{"formula": "FeCo₄Al₅", "sg": "P4/mmm", "case": "neutral vacant aluminum site (Va_Al) (site 2 of 3), 40-atom cell", "xc": "PBEsol+DMFT", "largest paramagnetic-state d-shell local moment at long times [Bohr magnetons]": 0.992, "largest instantaneous d-shell magnetic moment [Bohr magnetons]": 1.904}
{"formula": "TiNb₃CN₃", "sg": "Pm3̄m", "xc": "PBEsol+DMFT", "largest paramagnetic-state d-shell local moment at long times [Bohr magnetons]": 0.103, "largest instantaneous d-shell magnetic moment [Bohr magnetons]": 1.612}